{"formula": "trigonal In2NP", "sg": "P3m1", "case": "C(P) center (site 1 of 2), 1 in 8", "xc": "LDA", "remark": "doubtful: it includes the strain energy of another functional's geometry", "substitution energy [eV]": 2.41}
{"formula": "α-V2O5", "sg": "Pmmn", "case": "Mn(V) center, 1 in 8", "xc": "TM", "remark": "doubtful: it includes the strain energy of another functional's geometry", "substitution energy [eV]": 3.65}